According to ωB97X-D3(BJ), gaseous SnH2(OH)⁺ (singlet, cation of: dihydrido(hydroxo)tin) has a Sn-H distance (center to ligand) of 1.669 Å, a Sn-O distance of 1.889 Å, a H-Sn-H angle of 132 degrees, a smallest H-Sn-O angle of 110 degrees and a largest H-Sn-O angle of 118 degrees. According to harmonic transition-state theory on RPBE//rev-vdW-DF2, the reaction cyclo[C(CH2CH3)CH2CH2CH2CH2CH]* → cyclo[C(CH2CH3)CH2CH2CH2CHCH]* + H* on Mo(111) has a log10 of the backward rate constant in s⁻¹ (300 °C, per site at unit coverages) of 6.8 and a log10 of the reaction probability per collision from the gas (300 °C) of -9.0. According to LAK on r²SCAN geometries, an O atom (bonded to 2 In and 1 Ga at 1.83 to 2.23 Å) in low-density amorphous InGaZnO₄ (5.53 g/cm³) (defect-free, quenched sample 5) (remark: such values missed their lab check; a learned potential made the glass) has a quadrupole coupling C_Q of ¹⁷O of 5.29 MHz. According to rev-vdW-DF2//r²SCAN+rVV10, H₂O₂ precursor or reactant on a fluorinated hexagonal wurtzite ZnO(101̄0) surface with 11.9 fluorine atoms per nm² (coverage 0.75 per nm², intact) (remark: not checked against measurements; the surface is metastable, as it has a lower form) has an adsorption energy (negative if bound) of -0.89 eV. According to optB86b-vdW, an anti-aligned SnS₂ bilayer in the AbC AcB registry (under a vertical pressure of 1 GPa, sites lettered from the bottom, anions in capitals) (remark: not checked against measurements) has an electrostatic potential step (vacuum above minus below) of 27.6 mV, an interlayer shear mode of rigid layers of 24.8 cm-1, an interlayer breathing mode of rigid layers of 40.0 cm-1 and a mean electrostatic potential at the upper layer's atoms minus the lower's of 27.9 mV. According to transition-state theory on rev-vdW-DF2//r²SCAN+rVV10, the reaction Ru(tmm)(CO)3 → Ru(tmm)(CO)2* + CO (Ru(tmm)(CO)3 = tricarbonyl(trimethylenemethane)ruthenium) at a full inhibitor layer of ethanol (bound by EtOH + OH* → C2H5O* + H2O; 4.1 per nm²) on amorphous TiO₂ film surface with an areal OH density of 4.1/nm² (1.46 nm² cell, gas at 10 Pa) (remark: not checked against measurements; one patch of a glass that a learned potential made; with estimated vibrations) has a log10 of the rate constant of the reaction from the adsorbed state in s⁻¹ (250 °C) of -7.3. At the r²SCAN with HSE06 band edges level, interstitial Mg in zinc-blende BP (F-43m) (with the pure elements as reservoirs) (remark: a lower state may be missing; not checked against measurements) shows a formation energy with Fermi level in mid gap of 5.17 eV and a most stable charge with Fermi level in mid gap of 2 e. At the DFT-PBEsol level, the band of the C-H stretch of CH bonded to two C and Ru (5 modes per cell) at the reacting site after the step O-H* + RuCp2 → O-Ru(C5H5)* + CpH on α-cristobalite SiO₂(101) with a single-silanol density of 4.9 nm⁻² (1.6 nm² cell) (remark: not checked against measurements; the product may have lower forms) shows an infrared intensity (per cell, field normal to the surface) of 4.3 km/mol. According to r²SCAN+rVV10, Co(CO)₃(NO) on clean α-Al₂O₃(0001) (coverage 0.73 per nm², intact) (remark: a bond of the surface opens) has a shortest bond from adsorbate O to surface Al of 1.82 Å, a shortest bond from adsorbate C to surface O of 1.33 Å, a largest change in C-O bond length on adsorption of 0.144 Å, a largest change in Co-C bond length on adsorption of 0.122 Å and a largest change in N-O bond length on adsorption of 0.059 Å. At the a collision-limit estimate on r²SCAN-D4//PBE0-D3(BJ) level, the gas-phase reaction AuMe3(NMe3) → AuMe3 + NMe3 (remark: not checked against measurements) shows a log10 of an upper bound on the high-pressure rate constant in s⁻¹ (200 °C) of 6.3, a log10 of an upper bound on the high-pressure rate constant in s⁻¹ (300 °C) of 8.5 and a log10 of an upper bound on the high-pressure rate constant in s⁻¹ (400 °C) of 9.9. At the B2GP-PLYP-D3(BJ)//ωB97X-D3(BJ) level, the gas-phase dissociation Zr(NEt2) → Zr + NEt2 (remark: not checked against measurements; a ground state's spin is unsure; an atom's spin-orbit lowering may be too small) shows a bond dissociation energy at 0 K of 3.51 eV. According to ωB97M-V//ωB97X-D3(BJ), the reaction of MoO₂Br₂ with Si₂H₆ to form MoO₂(SiH₃)Br and SiH₃Br in the gas phase (remark: not checked against measurements; DFT didn't confirm the whole path; part of the path wasn't followed, so the barrier may be higher) has a transition-state enthalpy at 298 K (relative to the separated reactants, singlet path) of 116.4 kJ/mol.